Task: estimate the r²SCAN result for the Al-P complex formed by replacing two Cu atoms with one Al and one P in Cu (Fm-3m) (108-site cell, d_pair = 4.40 Å, site-to-site distance 4.37 Å, 2 host neighbors in common).
Answer: shortest P-Cu interatomic distance 2.51 Å and off-centre shift of phosphorus relative to its lattice site 0.02 Å